{"compound": "[Cr(OH)2(H2O)4]⁺ in aqueous solution", "system": "octahedral, S = 3/2", "method": "ωB97M-V/SMD//B3LYP-D4 with no outer waters", "Wiberg bond order of the Cr–hydroxide bond": 0.64, "smallest WBI between Cr and a coordinated water molecule": 0.23, "max Wiberg BO for Cr–aqua bonds": 0.30}
{"compound": "the gas-phase dissociative electron attachment e⁻ + WH2Cl2 → WH2Cl + Cl⁻", "method": "PBE0-D3(BJ)//ωB97X-D3(BJ)", "remark": "not checked against measurements", "Eth (thermochemical, 0 K) [eV]": 0.92}
{"compound": "MoC", "space_group": "P-6m2", "system": "interstitial Cu", "method": "RPBE on r2SCAN geometries", "remark": "not checked against measurements", "solution energy of Cu relative to bulk Cu [eV]": 5.91}
{"compound": "bare Co(0001) slab", "system": "reaction C6H6N* + H2 → aniline + H* at a full inhibitor layer of aniline (bound by aniline → C6H6N* + ½ H2; 2.0 per nm²), 1.47 nm² supercell, gas pressure 10 Pa", "method": "transition-state theory on r2SCAN+rVV10", "remark": "this method missed its lab check on layers' densities and losses", "log10 of the backward rate constant (s⁻¹) at 250 °C": 2.7, "EA (Arrhenius) for volatile product desorption at 250 °C [eV]": 1.27, "log10 of the pre-exponential factor for product desorption in s⁻¹ at 250 °C": 18.6, "250 °C desorption rate constant of the gaseous product, as log10(k/s⁻¹)": 6.3, "log10 of the reactive sticking probability at 250 °C": -6.4}
{"compound": "wurtzite BeO", "space_group": "P63mc", "system": "interstitial Si", "method": "r2SCAN with HSE06 band edges", "remark": "a lower state may be missing; an unsure finite-size correction; such peaks were too low in GaN", "peak photon energy emitted if electron capture by the +4 charge state is radiative [eV]": 1.61}
{"compound": "CCHCH2CHCCHCH2CO(ads) → CCHCH2CHCCCH2CO(ads) + H(ads) on the Ir(111) surface", "method": "r2SCAN+rVV10//rev-vdW-DF2", "remark": "not checked against measurements", "energy change of the surface reaction, each species adsorbed on its own [eV]": -0.01}
{"compound": "amorphous phase of In-Ga-Zn-O with 1:4:1 cation stoichiometry", "system": "102 O atoms, non-defective cell, melt-quench realization 1", "method": "LAK on r2SCAN geometries", "remark": "such values missed their lab check; a learned potential made the glass", "absolute oxygen-17 quadrupolar coupling C_Q averaged over all oxygen atoms [MHz]": 4.23, "average absolute ¹⁷O NQCC (C_Q) across the 79 sites bonded to 3 metal cations [MHz]": 4.69, "average absolute ¹⁷O NQCC (C_Q) across the 23 sites bonded to 4 metal cations [MHz]": 2.64}
{"compound": "hydroxylated α-Al2O3(0001) surface with 15.3 bridging OH groups per nm²", "system": "band of the bend of CH bonded to two C and Hf (mixed with the C-C stretch of CH bonded to two C and Hf; the 4th highest in wavenumber of 8 such; 3 modes per cell) at the reacting site after the step O-H* + Hf(MeCp)2Me(OMe) → O-Hf(MeCp)2(OMe)* + CH4, in-plane cell area of 1.4 nm²", "method": "r2SCAN+rVV10", "remark": "such values missed their lab check in r2SCAN+rVV10; the product may have lower forms", "intensity-weighted ⟨ν̃_harm⟩ [1/cm]": 1073}
{"compound": "two-atom system of uncharged Li and Sr in free space", "system": "lowest-energy state found, μ > 0 for Sr(δ+) polarity", "method": "scalar-relativistic r2SCAN", "dipole at 0.35 Å internuclear separation [D]": -0.15, "dipole at 0.4 Å internuclear separation [D]": -0.35, "dipole at 0.45 Å internuclear separation [D]": -0.27, "dipole at 0.5 Å internuclear separation [D]": -0.03, "dipole at 0.6 Å internuclear separation [D]": 0.59, "dipole at 0.7 Å internuclear separation [D]": 1.21}
{"compound": "loss of one Cl atom from adsorbed Al(CH3)2Cl to the surface, forming Al(CH3)2* and Cl*, on Al-terminated Al3Ta(110)", "method": "optB88-vdW//rev-vdW-DF2", "remark": "the same calculation in rev-vdW-DF2 missed its lab check; the saddle is mainly another motion than the bond's breaking", "activation barrier relative to the adsorbed reactant [eV]": 0.59, "transition-state energy relative to the gas-phase reactant [eV]": -0.89}
{"compound": "N substituting for O, with F added, near the a-Al2O3/a-InGaZnO4 interface", "system": "6.5 Å deep in a-InGaZnO4, measured from interface 1", "method": "HSE06", "remark": "one site in one model; one charge is only metastable; the glass itself may hold the carrier; includes a wider rearrangement of the stack; this method missed its lab check", "(0/-1) charge transition level above the VBM of amorphous InGaZnO4 [eV]": 2.92}
{"compound": "wurtzite AlN", "space_group": "P63mc", "system": "Ge on Al's site next to interstitial N, charge 0, atom: N with 1 N at 1.47 Å, 1 Ge at 1.75 Å and 3 Al at 2.03 to 2.12 Å, part of the defect", "method": "r2SCAN ΔSCF", "remark": "such values missed their lab check", "binding-energy shift of the N 1s photoemission peak from its position in the defect-free material [eV]": 0.81, "initial-state term of ΔEB(N 1s) (defective minus perfect crystal) [eV]": 0.88, "ΔEB(N 1s) due to final-state effects (vs. the pristine host) [eV]": -0.07}